| Formula | System | Functional | Remark | ΔE vs. polar Pca21 film [meV per formula unit] |
|---|---|---|---|---|
| ZrO2 in the tetragonal P42/nmc structure with Mg replacing 3.12% of the cations, charge-balanced by vacancies on 1.56% of the O sites | polar-phase (001) in-plane lattice, ε∥ = -1%, this phase in its lowest-energy epitaxial orientation, single quasirandom Zr31MgO63 supercell | HSE06 on r2SCAN+rVV10 geometries | the same calculation in r2SCAN+rVV10 missed its lab check | 21.1 |